First-principles data

Crystal, Case, Method, Remark, Site-averaged aa component of the Zr Born effective charge tensor [e], Mean Born effective charge Z*_bb of Zr [e], Average c-axis Born charge of zirconium [e], Site-averaged aa component of the O Born effective charge tensor [e], Mean Born effective charge Z*_bb of O [e], Average c-axis Born charge of oxygen [e]
perovskite SrZrO3 with 2 Zr replaced by Hf in a supercell of 8 formula units, "one stress-free SQS supercell, P21/m symmetry, a_pc ≤ b_pc ≤ c_pc", PBEsol on r2SCAN+rVV10 geometries, not checked against measurements, 5.95, 5.87, 5.90, -2.78, -2.80, -2.80